Formula & Space group & Method & Remark & Result \\
\hline
SnGe & Iba2 & r²SCAN & - & mean distance from Ge to its 4 nearest neighbours 2.639 Å \\
YGe2TaO8 & I-4 & GGA-PBEsol & doubtful & mean distance from Ge to its 4 nearest neighbours 1.782 Å \\
SnGeSi₂O₈ & C2 & GGA-PBEsol & - & mean distance from Ge to its 4 nearest neighbours 1.761 Å; mean distance from Sn to its 4 nearest neighbours 1.941 Å \\
Be₄SiGe₃As₄P₄ & Cm & GGA-PBE & - & mean distance from Ge to its 4 nearest neighbours 2.420 Å; mean distance from Si to its 4 nearest neighbours 2.349 Å \\
ZrGe₂Si₃N₈ & Pm & GGA-PBEsol & - & mean distance from Ge to its 4 nearest neighbours 1.853 Å; mean distance from Zr to its 4 nearest neighbours 2.007 Å \\
MgGeO₂ & P2₁/m & GGA-PBE & - & mean distance from Ge to its 4 nearest neighbours 2.082 Å \\
BaZrAl₄SiGe₃ & Pm & GGA-PBE & - & mean distance from Ge to its 4 nearest neighbours 2.585 Å; mean distance from Si to its 4 nearest neighbours 2.544 Å \\
GeSi2N4 & Pm & GGA-PBEsol & - & mean distance from Ge to its 4 nearest neighbours 1.812 Å \\